[RPBE on r²SCAN+rVV10 geometries] a shorted capacitor of polar (Pca21) Hf0.5Zr0.5O2 (111) between Pt(111) electrodes, 6 cation planes thick, ordered alloy, fcc Pt strained to fit the film, abrupt single-domain model, polarization counted from cubic fluorite, with 1/2 N added for each outermost cation at its top interface, polarized away from the top interface (remark: not checked against measurements; an electrode reconstructed; an electrode reconstructed in the reference capacitor): shift of the top interface's electron barrier from the stoichiometric interface's = 0.43 eV
[r²SCAN+rVV10] ferroelectric o-phase (Pca21) Hf0.5Zr0.5O2 (001) layer between two grounded Mo (110) contacts, 8 cation planes thick, ordered alloy, bcc Mo strained to fit the film, abrupt single-domain model, polarization counted from cubic fluorite, with Zn in place of all the outermost cations and 1 O removed for each outermost cation at its top interface, polarized toward the top interface (remark: not checked against measurements; the film became distorted at an interface): shift of the top interface's electron barrier from the stoichiometric interface's = 0.19 eV